Simulation summary

gas-phase formation of Al(NH₂NH)F₂ and HF from AlF₃ and N₂H₄ by protonolysis
functional: CCSD(T)//ωB97X-D3(BJ)
ΔH_rxn at 298 K: 66.0 kJ mol⁻¹